Task: estimate the optB86b-vdW result for Na₂MgH₄ [No. 139] (remark: doubtful).
Answer: directionally averaged hole effective mass (harmonic mean) 1.046 m₀

Q: What does r2SCAN+rVV10 give for C₆H₂F₂N₂O [No. 19] (remark: doubtful)?
A: The directionally averaged hole effective mass (harmonic mean) is 7.528 m₀.